## monoclinic Cs2N2F in C2/m, monoclinic
r2SCAN+rVV10 results
closest N–N contact distance: 1.16 Å
shortest Cs–F distance: 2.96 Å

## trigonal HfNb3Co8 in P3m1, trigonal
r2SCAN + SOC results
Hf orbital magnetic moment (spin quantization axis along a): -0.026 μ_B

## type-I clathrate Si
r2SCAN results
polaron mass for electrons: 0.82 m_e
h⁺ polaron eff. mass: 0.73 m_e

## cubic La12Co6Al in Im-3, cubic
r2SCAN + SOC results
magnetocrystalline anisotropy constant: 0.078 MJ/m³
magnetocrystalline anisotropy energy: 0.043 meV per magnetic atom